DFT results

RPBE on r2SCAN geometries run on Ta5N6 (P63/mcm), interstitial Rh (remark: not checked against measurements) finished: solution energy of Rh relative to bulk Rh = 4.07 eV
rev-vdW-DF2 run on α-cristobalite SiO2(101) with 4.9 single silanols per nm², band of the antisymmetric deformation of CH3 bonded to Si (4 modes per cell) at the reacting site after the step O-H* + SiMe3(OMe) → O-SiMe2(OMe)* + CH4, 1.6 nm² cell (remark: not checked against measurements; the product may have lower forms) finished: out-of-plane IR intensity per cell = 6.3 km/mol